Calculated properties

crystal & space group & system & observed & method & remark & result \\
\hline
trigonal Cd6STe5 & P3m1, trigonal & - & - & PBEsol+D3(BJ) & - & theoretical band gap Eg 0.28 eV \\
trigonal W5VN6 & P3m1, trigonal & - & - & SCAN & doubtful: it includes the strain energy of another functional's geometry & formation energy from the elements -0.22 eV/atom \\
monoclinic Mg2SnZnO4 & P2/m, monoclinic & under an applied pressure of 8 GPa & - & BLYP+D3 & doubtful & electron band mass 0.49 m_e \\
tetragonal BaSrPt & P4/nmm, tetragonal & - & - & BLYP & - & formation energy from the elements -0.82 eV/atom \\
tetragonal CrAu7 & P4/mmm, tetragonal & - & - & HLE17 & - & electronic DOS in a window of about ±0.2 eV centered on the Fermi energy 0.269 states/eV per atom; spin polarisation in the vicinity of the Fermi level 1.53 %; maximum local spin moment 4.240 Bohr magnetons \\
monoclinic Fe2Co3In & C2/m, monoclinic & - & - & BLYP & - & magnetization M 1.57 μB/atom \\
trigonal SrPbH2O2ClBr & P3m1, trigonal & ε = +1.6% along [11-20], all other strain components zero & - & HSE06+BSE & - & refractive index at λ = 589 nm from the Bethe–Salpeter equation 2.124 \\
rhombohedral Li3AsS3Te & R3m, rhombohedral & - & - & MACE-MPA-0 (machine-learned potential) & - & softest optical mode frequency at q = 0 (negative if unstable) 60.66 cm⁻¹ \\
rhombohedral Nb2ZnAl3 & R-3m, rhombohedral & - & - & N12 & - & formation energy from the elements -0.35 eV/atom \\
monoclinic TlInSe & C2/m, monoclinic & - & - & HSE & - & electronic DOS in a window of about ±0.2 eV centered on the Fermi energy 0.127 states/eV per atom \\
orthorhombic YMnC2 & Cmcm, orthorhombic & AFM ↑↓↑↓ & - & r²SCAN & - & electronic DOS in a window of about ±0.4 eV centered on the Fermi energy 0.296 states/eV per atom; maximum local spin moment 1.900 Bohr magnetons \\
orthorhombic Ba2CdBi2 & Cmc2_1, orthorhombic & - & - & DFT-LDA & - & theoretical band gap Eg 0.00 eV \\
L12 ErPt3 & - & - & - & PET-OMat-S (machine-learned potential) & - & polycrystalline shear modulus in the Voigt-Reuss-Hill approximation 71.42 GPa; Young's modulus (Voigt–Reuss–Hill average) 188.3 GPa; C11 237.4 GPa; C12 140.5 GPa; C44 92.58 GPa; Poisson's ratio (Hill) 0.318 \\
Mg3CdO4 & R-3m & - & - & r²SCAN & - & V/N 10.2 Å^3/atom \\
tetragonal HfAgZn6 & P4/mmm, tetragonal & - & - & r²SCAN & - & V/N 15.4 Å^3/atom \\
tetragonal Ca2Cd4Zn3Ga & P-4m2, tetragonal & - & - & DFT-LDA & doubtful: it includes the strain energy of another functional's geometry & formation energy from the elements -0.18 eV/atom \\
cubic Ca2TiSnO6 & Fm-3m, cubic & - & - & MACE-MPA-0 (machine-learned potential) & - & softest optical mode frequency at q = 0 (negative if unstable) -222.3 cm⁻¹ \\
tetragonal SrCu2O2 & I4_1/amd, tetragonal & +1.5% isotropic strain within the (110) plane & - & GGA-PBEsol & doubtful: two programs disagree under PBEsol & mean in-plane stress σ∥ (positive = tensile) 1.816 GPa \\
LaCdPTe & R-3m & - & - & r²SCAN & - & bulk modulus 22 GPa \\
orthorhombic Mo2RhPt & Cmmm, orthorhombic & under +6.75% shear between [100] and [010] & - & SevenNet-l3i5 (machine-learned potential) & - & E_strain 28.01 meV/atom; σ_shear 8.724 GPa \\
orthorhombic Ti2Co2SiGe & Pmc2_1, orthorhombic & Pmc21 atomic arrangement with 25% mixed pairs & - & PET-OMat-S (machine-learned potential) & - & V/N 13.5 Å^3/atom \\
rhombohedral ordered Mg0.5Zn0.5O & R-3m, rhombohedral & - & - & LDA+U & - & total energy with respect to the Pmmn structure 0.59 meV/atom \\
orthorhombic Zr3Se & Cmcm, orthorhombic & - & - & HSE & - & electronic DOS in a window of about ±0.2 eV centered on the Fermi energy 0.387 states/eV per atom \\
monoclinic nickel phosphorus trisulfide & C2/m, monoclinic & - & optical gap 1.6 eV (monoclinic) & mBJ & - & theoretical minimum direct band gap 2.351 eV \\
hexagonal molybdenum mononitride & P6_3/mmc, hexagonal & uniaxially strained by +1.6% along [1-100] & - & HSE & - & electronic DOS in a window of about ±0.2 eV centered on the Fermi energy 0.283 states/eV per atom; E_strain 4.587 meV/atom; axial stress under uniaxial loading (tensile positive) 9.274 GPa \\
monoclinic AsFCl2 & Cm, monoclinic & - & - & PET-MAD-S 1.6+D3(BJ) (machine-learned potential) & doubtful: it relaxed to a cell whose proportions differ from the given one's by over 8% & V/N 26.2 Å^3/atom \\
rhombohedral V2Se3 & R-3c, rhombohedral & - & - & GGA-PBEsol & not the ground state; doubtful & V/N 17.6 Å^3/atom \\
tetragonal NbVO5 & P4/nmm, tetragonal & at the lattice parameters of NbPO5 & - & HSE & - & theoretical minimum direct band gap 3.209 eV \\
cubic ZrRuCoGa & F-43m, cubic & - & - & DFT-LDA & - & formation energy from the elements -0.53 eV/atom \\
tetragonal CaCu6Ge2 & P4/mmm, tetragonal & - & - & r²SCAN & - & C33 160.3 GPa; C44 63.31 GPa; Poisson's ratio (Hill) 0.316; isotropic aggregate VP 4.783 km/s; S-wave velocity of the polycrystalline material 2.479 km/s; θD from the mean sound velocity 337.1 K \\
o-MAX TiMo2AlC2 & - & - & - & HISS & - & V/N 11.7 Å^3/atom \\
tetragonal ordered In0.75Ga0.25Sb & I-42m, tetragonal & - & - & MS1 & - & V/N 33.5 Å^3/atom \\